Computed values

monoclinic zirconium(IV) oxide (P21/c), zirconium self-interstitial, charge +1, spin 1/2, about C1 symmetry, nucleus: Zr with 7 O at 2.05 to 2.28 Å, 5.32 Å from the atom with the most spin / HSE (remark: hardly checked against measurements for such a metal; much of the isotropic part may be the PAW potential's error; the isotropic part is numerically unsure by about 3 MHz; the orbital term is left out, and may be large; the isotropic part lacks core polarization) / ⁹¹Zr principal hyperfine coupling constant of smallest magnitude: -5.86 MHz / zirconium-91 principal hyperfine coupling (intermediate in magnitude): -6.00 MHz / A(⁹¹Zr) principal value (largest in magnitude): -7.41 MHz
dimerized Si(100)-(2×1) surface saturated with one H atom per dimer atom, butylphosphonic acid adsorbed, surface cell area 1.18 nm² / transition-state theory on r²SCAN+rVV10 (remark: not checked against measurements) / log10 of the molecular desorption rate constant in s⁻¹ at 150 °C: 11.8
amorphous Ga-Zn-O with Ga:Zn = 1:2, O atom (bonded to 3 Zn; 2.69 Å from the defect) at an O vacancy holding one H (charge +1; as H on metal; the missing O was bonded to 1 Ga and 3 Zn; nearest metals Ga at 1.8 Å, Zn at 1.9 Å, Zn at 2.4 Å, Zn at 3.0 Å and Zn at 3.2 Å) / HSE06 on r²SCAN geometries (remark: such values missed their lab check; a learned potential made the glass) / ¹⁷O QCC (C_Q): 5.30 MHz
beta-Ga2O3 (C2/m), C on Ga's site, tetrahedral Ga site, charge +1, C relaxed off the site, no free-carrier scattering, 1e20 defects/cm³ / PBEsol (partly with r²SCAN force constants) + T-matrix and Boltzmann transport (remark: the same calculation in r2SCAN missed its lab check on dopants that give free carriers; the longest shear waves are probably too slow) / mean phonon-defect scattering rate τ⁻¹ at 1 THz from the mass perturbation V_M alone: 0.059 ns⁻¹
alpha-aluminum(III) oxide, barium replacing aluminum, Δμ_i = 0 for all elements, relative to the elemental phases / HSE (remark: a lower state may be missing; not checked against measurements) / defect formation energy with E_F halfway between the VBM and CBM: 7.33 eV / preferred defect charge q with the electron chemical potential at mid-gap: -1 e / defect formation energy at the valence band maximum (q = +2): 7.56 eV / defect formation energy at the valence band maximum (q = +1): 8.39 eV / defect formation energy at the valence band maximum (q = 0): 9.65 eV / defect formation energy at the valence band maximum (q = -1): 11.39 eV
gaseous HfCp2Me, name: bis(cyclopentadienyl)(methyl)hafnium / binary-encounter-Bethe (BEB) theory on Hartree-Fock orbitals with an ωB97M-V threshold (remark: not checked against measurements; Hartree-Fock's electronic state may differ from DFT's) / electron-impact total ionization cross section (TICS) at 50 eV: 28.5 Å² / electron-impact total ionization cross section (TICS) at 70 eV: 29.7 Å² / electron-impact total ionization cross section (TICS) at 100 eV: 28.6 Å² / electron-impact total ionization cross section (TICS) at 200 eV: 22.4 Å² / electron-impact total ionization cross section (TICS) at 500 eV: 13.0 Å² / electron-impact total ionization cross section (TICS) at 1000 eV: 7.89 Å²
the aqueous equilibrium [Bi(OH)2(H2O)4]⁺ ⇌ [Bi(OH)3] + 3 H2O + H⁺ / r²SCAN-D4/SMD//B3LYP-D4 with no outer waters and a literature proton hydration energy (remark: the same calculation in ωB97M-V/SMD missed its lab check; the method's mean absolute error on like measurements is 4.0 log units) / ionisation constant pKa at 25 °C: -0.1
Au3Ca5 (I4/mcm), r2SCAN-relaxed structure / LAK + Boltzmann transport with a constant mean free path (remark: the same calculation in r2SCAN missed its lab check) / apparent charge-carrier density from the modulus of the mean Hall constant at 295 K: 1.14 ×10²² cm⁻³ / Hall mobility at 295 K normalized to a 1 nm mean free path: 2.36 cm² V⁻¹ s⁻¹
clean W(110), reaction AlMe3 → AlMe2* + Me* (AlMe3 = trimethylaluminium) at a full inhibitor layer of (dimethylamino)trimethylsilane (bound by SiMe3(NMe2) → SiC5H14N* + ½ H2; 2.0 per nm²), less one molecule per cell,, 1.48 nm² surface unit cell, gas-phase pressure of 10 Pa / transition-state theory on rev-vdW-DF2//r²SCAN+rVV10 (remark: not checked against measurements; with estimated vibrations) / log k (base 10, k in s⁻¹) for the surface reaction from the adsorbed state at 250 °C: 11.9
defect complex of an oxygen vacancy and an added nitrogen atom near the a-HfO2/a-In2O3 heterointerface, within non-crystalline HfO2, 0.0 Å from interface no. 1 / HSE (remark: one site in one model) / net spin moment, q = +2: 1 μB / length of the shortest bond formed by the N atom, with O, charge state +2: 1.342 Å / Q(N) from IAO analysis, charge state +2: -0.30 e / largest atomic Hirshfeld spin population, on N, charge state +2: 0.55 μB
WSi2 (C11b), (212) twin boundary / r²SCAN (remark: not checked against measurements) / work of separation: 3.08 J/m²
Ar–Sc pair (neutral atoms, isolated), most stable electronic state found, E = 0 for the dissociated atoms / scalar-relativistic LDA (remark: not checked against measurements) / interatomic potential at 0.2 Å: 7371.1 eV / interatomic potential at 0.25 Å: 4747.3 eV / interatomic potential at 0.3 Å: 3150.2 eV / interatomic potential at 0.35 Å: 2155.4 eV / interatomic potential at 0.4 Å: 1531.9 eV / interatomic potential at 0.45 Å: 1123.0 eV